Simulation summary

MgCdSe2 [Cm] by r2SCAN+rVV10 shifted to the HSE06 gap -> refractive index at 589 nm (along a) 2.41, refractive index at 589 nm (perpendicular to the ab plane) 2.42, refractive index at 589 nm (along b) 2.43